DFT results

compound  space group  method  remark  ΔHf [eV/atom]
Sc4Ag4AlGa3  Imm2  optPBE-vdW  -  -0.4
Co4AlGa2Ge  Pmmm  HSE06  doubtful  -0.2
Ag2In3Sn  Fmm2  r2SCAN  -  0.0
Nb6Cu3Ag  Amm2  PET-OMat-S (machine-learned potential)  -  0.1
Bi6WO12  R-3  r2SCAN+D3(BJ)  doubtful: it includes the strain energy of another functional's geometry  -1.6
Sc5GaN6  P2/m  LAK  doubtful: it includes the strain energy of another functional's geometry  -1.7
Ag5Pd  R32  AM05  doubtful: it includes the strain energy of another functional's geometry  0.0
TaAlCu4  F-43m  HSE06  -  0.1
SrGaAlS4  P4/nbm  r2SCAN  -  -1.5
La2Ti4PdRh3  Amm2  TPSS  doubtful: it includes the strain energy of another functional's geometry  -0.5
In4HgSeTe2  P2/m  LDA  doubtful: it includes the strain energy of another functional's geometry  -0.2
Hf2PdAu  Fm-3m  r2SCAN  -  -0.5
HgGaCl4  P-1  LDA  -  -1.1
Pb2HgSSe2  Imm2  WC  doubtful: it includes the strain energy of another functional's geometry  -0.4
WVGeSi3  Cm  SOGGA11  -  -0.2
Hf2PtSe4Te2  Cm  rVV10  -  -0.8
LaYAuGe  Amm2  PET-MAD-S 1.6 (machine-learned potential)  -  -0.9
Ba3SrHf2Se4S4  P1  TPSS  doubtful: it includes the strain energy of another functional's geometry  -1.9
Ba2CuAl7  P-4m2  SevenNet-0 (machine-learned potential)  -  -0.2
Na3H2F  I4/mmm  SevenNet-0 (machine-learned potential)  -  -1.0
MoP2  C2/m  PBEsol  -  -0.6
Ag2SiSe2Te  Cmc21  LDA  -  -0.1
W2IrRh5  Amm2  PET-OMat-S (machine-learned potential)  -  -0.3
MgZn2Se3  Cm  optB88-vdW  -  -0.9